| compound | space group | method | result |
|---|---|---|---|
| orthorhombic FeO₆PdPt₂ | Cmmm | r2SCAN+U | mean Bader charge on iron atoms 1.51 e; mean Bader charge on palladium atoms 0.95 e; mean Bader charge on platinum atoms 1.60 e; mean Bader charge on oxygen atoms -0.95 e |
| tetragonal Hg₂Mg₂Rh | I4/mmm | r2SCAN | mean Bader charge on magnesium atoms 1.58 e; mean Bader charge on rhodium atoms -2.10 e; mean Bader charge on mercury atoms -0.52 e |
| orthorhombic CuPd₆Ti₅ | Immm | r2SCAN | mean Bader charge on titanium atoms 1.32 e; mean Bader charge on palladium atoms -1.08 e; mean Bader charge on copper atoms -0.10 e |
| CaAg9Bi2 | R-3m | r2SCAN | mean Bader charge on calcium atoms 1.47 e; mean Bader charge on silver atoms -0.17 e; mean Bader charge on bismuth atoms 0.05 e |
| tetragonal NiO₄Rh₂ | I4₁/amd | r2SCAN+U | mean Bader charge on nickel atoms 1.31 e; mean Bader charge on rhodium atoms 1.37 e; mean Bader charge on oxygen atoms -1.01 e |
| monoclinic Ac₂InNaTe₄ | P2/m | r2SCAN+rVV10 | mean Bader charge on sodium atoms 0.87 e; mean Bader charge on indium atoms 0.52 e; mean Bader charge on actinium atoms 1.90 e; mean Bader charge on tellurium atoms -1.29 e |
| tetragonal CoPtRh₄ | P4/mmm | r2SCAN | mean Bader charge on cobalt atoms 0.38 e; mean Bader charge on rhodium atoms -0.05 e; mean Bader charge on platinum atoms -0.20 e |
| orthorhombic CaGa₂Se₄ | Cccm | r2SCAN+rVV10 | mean Bader charge on calcium atoms 1.55 e; mean Bader charge on gallium atoms 1.08 e; mean Bader charge on selenium atoms -0.93 e |
| tetragonal InRu₅Sc₄ | P4/mmm | r2SCAN | mean Bader charge on scandium atoms 1.49 e; mean Bader charge on ruthenium atoms -1.28 e; mean Bader charge on indium atoms 0.46 e |
| rhombohedral Ga₅Rh₉Y₄ | R-3m | r2SCAN | mean Bader charge on yttrium atoms 1.72 e; mean Bader charge on rhodium atoms -0.92 e; mean Bader charge on gallium atoms 0.29 e |
| ScZrRh6 | P63/mmc | r2SCAN | mean Bader charge on scandium atoms 1.62 e; mean Bader charge on zirconium atoms 1.73 e; mean Bader charge on rhodium atoms -0.56 e |
| hexagonal As₂Dy₂Ni | P6₃/mmc | r2SCAN | mean Bader charge on dysprosium atoms 1.69 e; mean Bader charge on nickel atoms -0.43 e; mean Bader charge on arsenic atoms -1.47 e |
| orthorhombic Mn₂Pd₅Si | Pbam | r2SCAN | mean Bader charge on manganese atoms 0.95 e; mean Bader charge on palladium atoms -0.51 e; mean Bader charge on silicon atoms 0.66 e |
| Zr4InGe | P4/mcc | r2SCAN | mean Bader charge on zirconium atoms 0.76 e; mean Bader charge on indium atoms -1.37 e; mean Bader charge on germanium atoms -1.68 e |
| C10H10N2O8 | P-1 | r2SCAN+rVV10 | mean Bader charge on carbon atoms 0.63 e; mean Bader charge on hydrogen atoms 0.53 e; mean Bader charge on oxygen atoms -1.23 e; mean Bader charge on nitrogen atoms -0.86 e |
| C18H26CuN4O4 | P-1 | r2SCAN+rVV10 | mean Bader charge on nitrogen atoms -1.30 e; mean Bader charge on hydrogen atoms 0.06 e; mean Bader charge on copper atoms 1.15 e; mean Bader charge on carbon atoms 0.41 e; mean Bader charge on oxygen atoms -1.25 e |